Compound	Theory	Remark	d(Nb–Si) of the new bond in the first product [angstrom]	Mayer bond order between the newly bonded Nb and Si atoms in the first product	Hirshfeld partial charge on the Nb atom of the first product [e]
the gas-phase silylation NbBr5 + SiH2Cl2 → Nb(SiHCl2)Br4 + HBr	ωB97X-D3(BJ)	an atom bridges the metal and another atom in the product	2.55	0.91	0.50